tetragonal TaMn<sub>2</sub>Ba<sub>4</sub>SbO<sub>11</sub>F (space group No. 107) by r2SCAN => bulk modulus B<sub>0</sub> 147 GPa